Formula & Symmetry & Functional & Remark & Theoretical E$_{g}$ [eV] & measured \\
\hline
EuF$_{12}$Sb$_2$ & C2 & HSE & - & 1.37 & - \\
barium zinc phosphide (BaZnP$_{14}$) & Pnma, #62 & HSE & - & 1.80 & - \\
rubidium thallium selenide (RbTlSe$_{2}$) & I4/mcm, #140 & HSE & - & 1.91 & - \\
C13H13F3O2 & P-1 & HSE & - & 4.96 & - \\
gold gallium germanide (AuGaGe) & P6$_{3}$mc, #186 & HSE & - & 0.00 & - \\
intermetallic Ni$_{5}$Cu$_{2}$Al & Pbam, #55 & r²SCAN & - & 0.00 & - \\
Sr$_{3}$Li$_{4}$Ge$_{2}$N$_{6}$ & C2/m, #12 & r²SCAN & - & 2.71 & - \\
HoTaO4 & C2/c & HSE & 4f levels left out & 5.75 & - \\
rutile vanadium dioxide & P4$_{2}$/mnm, #136 & HSE & - & 1.93 & VO2 (monoclinic, P21/c): band gap 0.7 eV (low-temperature semiconducting phase) \\
Sb$_{2}$TeS$_{2}$ & R3m, #160 & HSE & - & 1.05 & - \\
intermetallic TiTaNbPd & F$\bar{4}$3m, #216 & r²SCAN & - & 0.00 & - \\
C8H14N18 & P21/c & r²SCAN+rVV10 & - & 2.23 & - \\
lead actinium silver fluoride (PbAcAg$_{2}$F$_{8}$) & P$\bar{1}$, #2 & HSE & - & 0.17 & - \\
rocksalt americium monotelluride & - & r²SCAN+rVV10 & - & 0.00 & - \\
rubidium uranium zirconium selenide (Rb$_{2}$UZr$_{2}$Se$_{6}$) & C2/m, #12 & HSE & - & 0.00 & - \\
ScSiSe$_{3}$ & R$\bar{3}$, #148 & GW (G₀W₀@r²SCAN) & - & 2.49 & - \\
GaNa$_{3}$B$_{4}$O$_{9}$ & P2$_{1}$/m, #11 & r²SCAN & - & 5.17 & - \\
cesium dysprosium zinc telluride (CsDyZnTe$_{3}$) & Cmcm, #63 & HSE & 4f levels left out & 2.06 & band gap 2.12 eV (orthorhombic, approximate) \\
lanthanum palladium indium antimonide (La$_{2}$Pd$_{4}$InSb$_{3}$) & P$\bar{4}$m2, #115 & HSE & - & 0.00 & - \\
cadmium sulphide & R3m, #160 & HSE & - & 2.18 & CdS (P63mc): band gap 2.4 eV (295 K) \\
Ca6ZrO8 & Fm-3m & GW (G₀W₀@r²SCAN) & - & 6.84 & - \\
LaMo(PO4)2 & P-3m1 & HSE & - & 3.62 & - \\
actinium cadmium manganese oxide (Ac$_{2}$CdMnO$_{6}$) & C2/m, #12 & HSE & - & 3.28 & - \\
CsC6HO4Cl2·2H2O & P21/c & r²SCAN+rVV10 & - & 1.30 & - \\